Computed values

[DFT-LDA] rutile HfO2 (P42/mnm) (remark: doubtful: it includes the strain energy of another functional's geometry): energy relative to the Pbca structure = 69.83 meV/atom
[PET-MAD-S 1.6 (machine-learned potential)] PdS2 (P-3m1) (remark: doubtful: it includes the strain energy of another functional's geometry): energy relative to the Pbca structure = 138.2 meV/atom
[rSCAN] TiO2-B (remark: doubtful: it includes the strain energy of another functional's geometry): energy relative to the Pbca structure = 0.870 meV/atom